Task: estimate the HSE result for a zinc–fluorine defect pair (Zn_{Ga}–F_{O}) in monoclinic Ga2O3 (charge +1, spin 1/2, on the Ga site with 4 O at a mean 1.84 Å and the O site with 3 Ga at a mean 1.91 Å, about C1 symmetry, nucleus: Ga with 4 O at 1.82 to 1.88 Å, 3.28 Å from the atom with the most spin) (remark: the isotropic part lacks core polarization).
Answer: A_iso(⁶⁹Ga) -31.7 MHz and axial hyperfine coupling constant b of ⁶⁹Ga (with A∥ = a + 2b) 0.48 MHz

Task: estimate the PBEsol on HSE06 geometries result for a magnesium–iron defect pair (Mg_{Ga}–Fe_{Ga}) in alpha-GaN (charge -1, spin 5/2, about Cs symmetry, nucleus: Ga with 4 N at 1.91 to 1.96 Å, 3.21 Å from the atom with the most spin, mean of 2 alike) (remark: the isotropic part lacks core polarization).
Answer: A_iso(⁶⁹Ga) 10.3 MHz and axial hyperfine coupling constant b of ⁶⁹Ga (with A∥ = a + 2b) 1.06 MHz

Q: What does HSE give for iron at an interstitial site (Fe_{i}) in ZB GaAs (charge +1, spin 3/2, about C3v symmetry, nucleus: Ga with 4 As at 2.41 to 2.53 Å and 1 Fe at 2.56 Å, 2.56 Å from the atom with the most spin, mean of 3 alike) (remark: the isotropic part lacks core polarization)?
A: The A_iso(⁶⁹Ga) is -14.0 MHz and the axial hyperfine coupling constant b of ⁶⁹Ga (with A∥ = a + 2b) is -1.25 MHz.